monoclinic Zn6Ga5 [#12] by r²SCAN -> atomic volume 16.6 Å3/atom
RbK2LiCl4 [Cmcm] by r²SCAN+rVV10 -> EFG tensor eigenvalue Vzz for Rb 0.71 ×10²¹ V/m², EFG asymmetry (Rb) 0.82, unsigned quadrupole coupling constant (QCC) of Rb 2.31 MHz, highest nuclear quadrupole resonance frequency of rubidium 1.28 MHz, EFG tensor eigenvalue Vzz for K 0.67 ×10²¹ V/m², EFG asymmetry (K) 0.57